First-principles data

Na2AgAuS2 in P-6m2, hexagonal was studied in DFT (PBEsol), where its lowest optical-branch frequency at the BZ center (negative for an imaginary mode) equals 40.38 1/cm. In2TeS in Pmn21 (+2% uniaxial strain along [001], other dimensions held) was studied in DFT (PBEsol) (remark: doubtful: it relaxed to a cell whose proportions differ from the given one's by over 8%), where its lowest optical-branch frequency at the BZ center (negative for an imaginary mode) equals 33.88 1/cm, its mean electronic dielectric constant ε∞ equals 14.90 and its polarization-averaged long-wavelength refractive index equals 3.860. Within r2SCAN meta-GGA, GaB3Sb2As2 in Cm, monoclinic (-2% uniaxial strain along [010]) (remark: doubtful: differences from other cells or methods may come from unequal k-meshes, smearings or other settings) is found to have a lowest optical-branch frequency at the BZ center (negative for an imaginary mode) of 41.33 1/cm. Pt3Cu in I4/mmm was studied in r2SCAN meta-GGA, where its lowest optical-branch frequency at the BZ center (negative for an imaginary mode) equals 72.62 1/cm. Within DFT (PBEsol), Rb2NaP in P6_3/mmc, hexagonal (-0.75% biaxial strain in the (0001) plane) is found to have a lowest optical-branch frequency at the BZ center (negative for an imaginary mode) of 53.31 1/cm. Within HSE06 hybrid DFT, NbPO5 in P4/nmm (+0.8% biaxial strain in the (100) plane) is found to have a lowest optical-branch frequency at the BZ center (negative for an imaginary mode) of 66.29 1/cm. Zn4TaNbN6 in C2, monoclinic was studied in HSE06 hybrid DFT, where its lowest optical-branch frequency at the BZ center (negative for an imaginary mode) equals 81.31 1/cm. Within PET-OMAD-S (machine-learned potential), MgPb3S2Se2 in R-3m is found to have a lowest optical-branch frequency at the BZ center (negative for an imaginary mode) of 46.32 1/cm. Within PET-OMat-S (machine-learned potential), TiNiCuZn in F-43m, cubic is found to have a lowest optical-branch frequency at the BZ center (negative for an imaginary mode) of 125.9 1/cm. Within DFT (PBEsol), magnesium boron nitride in P4/mmm, tetragonal (+3% biaxial strain in the (001) plane) is found to have a lowest optical-branch frequency at the BZ center (negative for an imaginary mode) of 145.4 1/cm. Ga5N2As3 in Imm2 was studied in DFT (PBEsol), where its lowest optical-branch frequency at the BZ center (negative for an imaginary mode) equals 65.60 1/cm. boron nitride in P-6m2, hexagonal was studied in rev-vdW-DF2, where its lowest optical-branch frequency at the BZ center (negative for an imaginary mode) equals 51.15 1/cm. In2Al5As5Sb2 in R3m, rhombohedral was studied in r2SCAN meta-GGA, where its lowest optical-branch frequency at the BZ center (negative for an imaginary mode) equals 29.98 1/cm, its lattice thermal conductivity (κxx + κyy + κzz)/3 at 300 K equals 18.04 W/mK, its in-plane (⊥ c) lattice thermal conductivity at 300 K equals 21.33 W/mK, its κL along the c axis at 300 K equals 11.46 W/mK and its isotropic average of the lattice thermal conductivity tensor at 300 K in the absence of isotopic disorder equals 18.14 W/mK. Mg2PbI6 in C2/m, monoclinic was studied in optPBE-vdW, where its lowest optical-branch frequency at the BZ center (negative for an imaginary mode) equals 25.15 1/cm. In7P5Sb2 in R3m, rhombohedral was studied in DFT (PBEsol), where its lowest optical-branch frequency at the BZ center (negative for an imaginary mode) equals 22.28 1/cm, its lattice thermal conductivity (κxx + κyy + κzz)/3 at 300 K equals 9.995 W/mK, its in-plane (⊥ c) lattice thermal conductivity at 300 K equals 11.29 W/mK, its κL along the c axis at 300 K equals 7.398 W/mK and its isotropic average of the lattice thermal conductivity tensor at 300 K in the absence of isotopic disorder equals 10.03 W/mK. Within HSE06 hybrid DFT, Pt3Zn in I4/mmm, tetragonal is found to have a lowest optical-branch frequency at the BZ center (negative for an imaginary mode) of 74.42 1/cm. InBiO2 in R-3m, rhombohedral was studied in SG4, where its lowest optical-branch frequency at the BZ center (negative for an imaginary mode) equals 51.39 1/cm. Ca2PdCuP2 in P-6m2, hexagonal was studied in r2SCAN meta-GGA, where its lowest optical-branch frequency at the BZ center (negative for an imaginary mode) equals 85.64 1/cm. Within r²SCAN+D3(BJ), BaBiAsO6 in P312, trigonal (on the lattice of SrBiAsO6) is found to have a lowest optical-branch frequency at the BZ center (negative for an imaginary mode) of 67.24 1/cm, a mean electronic dielectric constant ε∞ of 3.898, a polarization-averaged long-wavelength refractive index of 1.974 and a linear birefringence (e-ray index minus o-ray index) of -0.261. Within PET-MAD-S 1.6 (machine-learned potential), SrAu in R-3m, rhombohedral is found to have a lowest optical-branch frequency at the BZ center (negative for an imaginary mode) of 43.66 1/cm. Within DFT (PBEsol), TaRhFe in P6_3/mmc, hexagonal is found to have a lowest optical-branch frequency at the BZ center (negative for an imaginary mode) of 99.46 1/cm. Ga4BP4Sb in R3m (at 12 GPa) was studied in PET-OMAD-S (machine-learned potential), where its lowest optical-branch frequency at the BZ center (negative for an imaginary mode) equals 20.51 1/cm. HfNb3P4 in Pm-3m, cubic was studied in DFT (PBEsol), where its lowest optical-branch frequency at the BZ center (negative for an imaginary mode) equals -98.11 1/cm. PdPtH6 in R-3, rhombohedral was studied in HSE06 hybrid DFT, where its lowest optical-branch frequency at the BZ center (negative for an imaginary mode) equals 148.9 1/cm.